Calculated properties

MoPtSe2Te2 (#8) by rev-vdW-DF2 → density of states within about 0.2 eV of the Fermi energy 0.569 states/eV per atom
RbCd4Bi3 (#123) by MN12-L (remark: doubtful) → density of states within about 0.2 eV of the Fermi energy 0.195 states/eV per atom
Y2Ni4AlSi3 (#115) by r²SCAN-L → density of states within about 0.2 eV of the Fermi energy 0.544 states/eV per atom
CaPtGa6 (P4/mmm), +0.5% biaxial strain in the (001) plane by r2SCAN meta-GGA → density of states within about 0.2 eV of the Fermi energy 0.257 states/eV per atom
SnSi8C (#160) by SCAN (remark: doubtful) → density of states within about 0.2 eV of the Fermi energy 0.091 states/eV per atom
TiRuIr2 (#123) by DFT (PBEsol) → density of states within about 0.2 eV of the Fermi energy 1.017 states/eV per atom, mean magnitude of the group velocity on the Fermi surface 4.191 10⁵ m/s, isotropic shear modulus μ (Hill approximation) 163.6 GPa, VRH-averaged elastic modulus E 417.4 GPa, second-order elastic constant C11 443.8 GPa, second-order elastic constant C12 250.1 GPa
HfVRuNi (P4mm) by PBEsol+SOC → density of states within about 0.2 eV of the Fermi energy 1.099 states/eV per atom
Ba3Al2In4 (#12) by DFT (PBEsol) → density of states within about 0.2 eV of the Fermi energy 0.518 states/eV per atom
Mg2AuZn3 (#166) by OFR2 → density of states within about 0.2 eV of the Fermi energy 0.267 states/eV per atom
TiNbGaC (#6) by DFT (PBEsol) → density of states within about 0.2 eV of the Fermi energy 0.425 states/eV per atom
MgZrZn (P4/nmm) by HSE06 hybrid DFT → density of states within about 0.2 eV of the Fermi energy 0.485 states/eV per atom
Ti5Fe3 (#65) by DFT (PBEsol) (remark: doubtful) → density of states within about 0.2 eV of the Fermi energy 1.176 states/eV per atom